B3-type AlN with Sb at 16.7% cation-site occupancy, zero external stress, random alloy modelled by one Al40Sb8N48 SQS by r²SCAN (remark: not checked against measurements) -> a-axis lattice constant 4.500 Å
amorphous HfO2/amorphous In2O3 heterostructure, O atom (bonded to 2 In at 2.08 to 2.14 Å and 2 Hf at 2.21 to 2.33 Å; 1.0 Å into the amorphous HfO2 from the interface) in a stack by PBEsol ΔSCF on HSE06 geometries (remark: atoms' shifts narrowly missed their lab check; one small model of the interface; includes this model's interface dipole) -> ΔBE(O 1s) vs. the amorphous In2O3 interior mean 0.37 eV, initial-state O 1s core-level shift with respect to the average line position inside the a-In2O3 0.20 eV, final-state contribution to the O 1s core-level shift relative to the mean line inside the amorphous In2O3 0.17 eV
atomic Cl adsorbed on bare 4H-SiC(11-20), adsorbate density 0.93 nm^-2 by ωB97M-V//r²SCAN+rVV10 (remark: the same calculation in r2SCAN+rVV10 missed its lab check) -> ΔE_ads (negative means binding) -3.31 eV, adsorption energy referenced to half a gas-phase Cl2 molecule -2.06 eV
(110) CoSi surface [P2_13], outer planes as cut: Co/Co/CoSi/Si at depths of 0.0/0.2/0.9/1.5 Å by optB88-vdW//rev-vdW-DF2 (remark: not checked against measurements) -> γ_surf (at mid-range chemical potentials) 3.02 J/m^2
hydrolytic cleavage of the silicon–oxygen bond of the SiO2 model compound Si(OSiH3)3-OH facilitated by aqueous H3PO4, 3 additional explicit waters, etchant concentration 1 mol/L, associative mechanism, alternative to the lowest-energy path located by ωB97M-V/SMD//B3LYP-D4 (remark: this method missed its lab check) -> Δ‡G at 25 °C (greatest increase from the reactants or any preceding local minimum) 80.7 kJ mol⁻¹
isolated neutral Te–Re atom pair, head-on impact, CM-frame energies, lowest electronic state obtained by scalar-relativistic LDA (remark: not checked against measurements; lacks spin-orbit coupling, which matters here) -> turning-point distance for a collision energy of 1 eV 1.912 Å, turning-point distance for a collision energy of 3 eV 1.852 Å, turning-point distance for a collision energy of 10 eV 1.714 Å, turning-point distance for a collision energy of 30 eV 1.522 Å, turning-point distance for a collision energy of 100 eV 1.254 Å, turning-point distance for a collision energy of 300 eV 1.001 Å
GaMe3 adsorbed on bare Ge(100), with buckled dimers (p(2×2)), molecular adsorbate, areal density 0.78 nm⁻² by r²SCAN+rVV10 (remark: distant slab atoms move, so it may depend on the cell's size; at best metastable, as a reacted form is lower in r2SCAN+rVV10) -> adsorbate charge state from Bader charge analysis (net charge, electron gain negative) -0.17 e, E_vac(after adsorption) − E_vac(before adsorption) 0.35 eV
amorphous In-Ga-Zn oxide (In:Ga:Zn = 5:1:3), O atom (bonded to 2 In and 2 Zn; 3.13 Å from the defect) at interstitial H (charge -1; as H on metal; nearest metals Zn at 1.7 Å, Zn at 1.8 Å, Zn at 1.9 Å, In at 3.3 Å and In at 3.3 Å) by r²SCAN (remark: not checked against measurements; a learned potential made the glass; usually not the lowest form at this charge; without the cell's charged background, about 0.2 eV higher per unit of positive charge; with the core hole its sign may differ) -> O 1s binding energy shift without final-state effects, relative to the O average in the defect-free film -0.05 eV, ΔEB(O 1s, initial state) with respect to the same site in the defect-free cell -0.05 eV
one Ir atom on free-standing monolayer 1H-MoTe2 with one Te vacancy in the upper face, where it lands from below by r²SCAN+rVV10 -> Bader partial charge of iridium -0.52 e, Hirshfeld magnetic moment of Ir 0.42 Bohr magnetons, spin moment of the whole cell (N↑ − N↓) 1 Bohr magnetons, distance of closest approach between Ir and Te atoms 2.47 Å, distance of closest approach between Ir and Mo atoms 2.76 Å
bare Mo(110), reaction MoO2Cl2 → MoO2Cl* + Cl* at a full inhibitor layer of butanal (bound by butanal → C4H7O* + ½ H2; 5.9 per nm²), 1.54 nm² cell by rev-vdW-DF2//r²SCAN+rVV10 (remark: not checked against measurements; the inhibitors move aside, over an unknown barrier) -> reaction energy before product desorption, relative to the separated reactants 0.75 eV
gaseous Si(NCO)⁻, anion of: (isocyanato)silicon by ωB97M-V//ωB97X-D3(BJ) -> ground-state multiplicity 3
CH2OH_ads → CH2_ads + OH_ads on ScSi(010) (Sc/Si-term., c < a < b) by harmonic transition-state theory on rev-vdW-DF2 (remark: this method missed its lab check on barriers) -> log10 of the forward rate constant in s⁻¹ at 200 °C 7.4, log10 of the forward rate constant in s⁻¹ at 300 °C 8.5, log10 of the forward rate constant in s⁻¹ at 400 °C 9.3
isolated neutral K–Ir atom pair, lowest electronic state found, relative to the separated-atom limit by scalar-relativistic LDA (remark: not checked against measurements; lacks spin-orbit coupling, which matters here) -> interaction potential at an internuclear distance of 1 Å 135.5 eV, interaction potential at an internuclear distance of 1.1 Å 83.59 eV, interaction potential at an internuclear distance of 1.2 Å 51.52 eV, interaction potential at an internuclear distance of 1.3 Å 31.16 eV, interaction potential at an internuclear distance of 1.4 Å 18.14 eV, interaction potential at an internuclear distance of 1.5 Å 9.894 eV
dissociative (e,2e) ionization of gas-phase Fe(CO)(NO) to NO⁺ and neutral Fe(CO) by ωB97M-V//ωB97X-D3(BJ) (remark: not checked against measurements; the double hybrid and the other functionals disagree; spin-contaminated; a ground state's spin is unsure) -> thermodynamic energy threshold E_thr at 0 K 11.64 eV
aqueous conversion of [FeF3(H2O)2]⁻ (trigonal bipyramidal, quintet) to [FeF3(H2O)]⁻ (tetrahedral, quintet), water gained or lost referenced to the liquid by r²SCAN-D4/SMD//B3LYP-D4 with no outer waters (remark: not checked against measurements) -> ΔG°(25 °C) -12.2 kJ mol⁻¹
the bcc W(110) / Si-terminated fluorite NiSi2(111) junction, listed from the bottom up, matched at 15:8 surface cells, strained by up to 2%, each crystal's close-packed rows turned from the last one's by 5° by RPBE (remark: the same calculation in r2SCAN missed its lab check; an idealized interface) -> Wad of the W/NiSi2 interface with W below 2.78 J/m^2
indium gallium oxide (amorphous, 1 In per 5 Ga), H atom (neighbours Ga at 1.69 Å (which has 4 O), Ga at 1.82 Å (4 O); nearest O at 2.65 and 2.68 Å) at an O vacancy holding one H (charge 0; as H on metal; the missing O was bonded to 3 Ga; nearest metals Ga at 1.9 Å, Ga at 1.9 Å, Ga at 2.0 Å, Ga at 3.1 Å and Ga at 3.6 Å) by LAK on r²SCAN geometries (remark: a learned potential made the glass; this form is never the stable one in HSE06) -> Ns↑ − Ns↓ in the atom's PAW sphere 0.021 electrons
non-crystalline In–Ga–Zn oxide with [In]:[Ga]:[Zn] = 5:1:6, O atom (bonded to 3 In and 1 Zn; 3.32 Å from the defect) at an O vacancy holding one H (charge +1; as H on metal; the missing O was bonded to 2 In and 2 Zn; nearest metals Zn at 2.0 Å, In at 2.3 Å, Zn at 2.4 Å, In at 2.5 Å and Zn at 2.9 Å) by HSE06 on r²SCAN geometries (remark: such values missed their lab check; a learned potential made the glass) -> ¹⁷O quadrupolar coupling constant C_Q -2.34 MHz
Si(110), with one H on each top Si atom, after replacing 7.2 H per nm² by Cl, removal of one surface atom as SiCl(g), 1.25 nm² cell by RPBE//r²SCAN+rVV10 (remark: not checked against measurements; an upper bound) -> minimum removal energy over the sites sampled, any ligands coming from the surface 3.77 eV
splitting of surface-bound HF into adsorbed fluorine and hydrogen atoms on Al-terminated Al3Ti(110) by harmonic transition-state theory on r²SCAN+rVV10//rev-vdW-DF2 (remark: the same calculation in rev-vdW-DF2 missed its lab check on barriers) -> log10 of the forward rate constant in s⁻¹ at 200 °C 10.9, log10 of the forward rate constant in s⁻¹ at 300 °C 11.0, log10 of the forward rate constant in s⁻¹ at 400 °C 11.0, log10 of the site-normalized backward rate constant in s⁻¹ at unit coverages, 300 °C -0.5, log10 of the reactive sticking coefficient at 300 °C -0.4
c-C5H5(a) → c-[CCHCHCHCH](a) + H(a) on Ru(10-15) by RPBE//rev-vdW-DF2 (remark: not checked against measurements) -> ΔE of reaction with adsorbates at infinite separation -0.02 eV
first transition state in the aqueous oxidation of the Si-H bond of SiH(GeH3)F-H (a cluster model of SiGe) by H2O2, 3 further explicit waters, etchant at 1 mol/L, multistep oxidation; at this point: Si-O forms and H transfer by ωB97M-V/SMD//B3LYP-D4 -> Si-H Wiberg bond order (bond to the leaving group) 0.90, IAO partial charge of the central Si 0.94 e, charge of the departing H atom in the intrinsic atomic orbital basis -0.20 e, Wiberg bond index (WBI) for the incipient Si–O bond 0.36
non-crystalline SiO2 with 4.1 surface OH per nm², reaction O-H* + O-SiH3* → (O)2SiH2* + H2 (later ligand exchange; following O-H* + SiH3(NiPr2) → O-SiH3* + HNiPr2; the grafted Si is bonded to one O of the surface), A = 1.45 nm² per surface cell by ωB97M-V//r²SCAN+rVV10 (remark: r2SCAN+rVV10 missed its lab check on barriers; one patch of a glass that a learned potential made) -> activation energy 1.45 eV, ΔE‡_rev (adsorbed products) 2.23 eV
amorphous In-Ga oxide (In:Ga = 1:2), O atom (bonded to 3 Ga; 1.97 Å from the defect) at interstitial H (charge +1; as a hydroxyl; nearest metals Ga at 2.4 Å, Ga at 2.4 Å, Ga at 2.7 Å, Ga at 2.8 Å and Ga at 3.0 Å) by LAK on r²SCAN geometries (remark: such values missed their lab check; a learned potential made the glass; includes a lasting rearrangement of the glass) -> ¹⁷O quadrupolar coupling constant C_Q 5.26 MHz
gas-phase dissociative ionization e⁻ + SiMe3(NC4H8) → SiMe3 + NC4H8⁺ (rearranged) + 2 e⁻, ligand: pyrrolidino by PBE0-D3(BJ)//ωB97X-D3(BJ) (remark: not checked against measurements) -> thermodynamic energy threshold E_thr at 0 K 9.10 eV
gaseous ZnMe(OSiH3)⁻, doublet, anion of: methyl(siloxo)zinc by ωB97X-D3(BJ) -> Hirshfeld charge q(Zn) 0.08 e, methyl ligand charge (Hirshfeld) -0.41 e, Hirshfeld charge on the siloxo ligand -0.68 e, integrated spin density on the Zn atom (Hirshfeld partitioning) 0.69, Hirshfeld spin population on CH₃ 0.17, Hirshfeld spin population on the siloxo ligand 0.15
CH3Cl on Si-terminated tetragonal WSi2(112) by rev-vdW-DF2 (remark: this method missed its lab check on binding energies) -> Gibbs adsorption energy within the harmonic approximation at 200 °C and 10 Pa 0.66 eV, Gibbs adsorption energy within the harmonic approximation at 300 °C and 10 Pa 0.85 eV, Gibbs adsorption energy within the harmonic approximation at 400 °C and 10 Pa 1.05 eV
indium zinc oxide (amorphous, 1 In per 2 Zn), O atom (bonded to 1 In and 2 Zn; 3.61 Å from the defect) at interstitial H (charge -1; as H on metal; nearest metals Zn at 1.6 Å, In at 2.0 Å, Zn at 2.3 Å, Zn at 2.8 Å and In at 3.3 Å) by HSE06 on r²SCAN geometries (remark: such values missed their lab check; a learned potential made the glass; usually not the lowest form at this charge) -> ¹⁷O quadrupolar coupling constant C_Q 5.32 MHz
Pd interstitial impurity inside a free-standing trigonal-prismatic (2H) MoS2 monolayer by r²SCAN+rVV10+SOC (remark: the same atoms are lower as another defect; such values missed their lab check) -> (0/1-) charge transition level above the VBM 1.60 eV, (0/1-) charge transition level below the CBM 0.13 eV, ε(0/-1) − E_vac -4.53 eV
an isolated pair of neutral Rb and Ir atoms, lowest electronic state found, spin-unrestricted by scalar-relativistic PBE0 (remark: unlike r2SCAN's) -> net number of unpaired spins at a separation of 2 Å 0.00
gas-phase dissociative ionization e⁻ + SnCl3(OiPr) → SnCl3 + OiPr⁺ (rearranged) + 2 e⁻ by r²SCAN-D4//ωB97X-D3(BJ) (remark: not checked against measurements) -> thermodynamic energy threshold E_thr at 0 K 8.60 eV
GeAsSe [Pnna], F replacing Se by DD-RSH-CAM -> nearest-neighbour F–Ge distance, charge state +1 1.90 Å, off-centre displacement of the F atom at charge +1 0.86 Å, nearest-neighbour F–Ge distance, charge state 0 1.75 Å, off-centre displacement of the F atom at charge 0 0.82 Å, nearest-neighbour F–Ge distance, charge state -1 1.83 Å, off-centre displacement of the F atom at charge -1 1.07 Å